Simulation summary

When ZnCdV2O7 (C2) (C2-ordered, unlike-pair fraction 33%) is calculated with HSE06 (remark: doubtful: it includes the strain energy of another functional's geometry), the energy relative to the C2 ordering with 100% unlike pairs is 12.22 meV atom⁻¹.
When ZrGeSi2O8 (C2) (C2-ordered, unlike-pair fraction 50%) is calculated with PBE (remark: doubtful: it includes the strain energy of another functional's geometry), the energy relative to the C2 ordering with 100% unlike pairs is -0.430 meV atom⁻¹.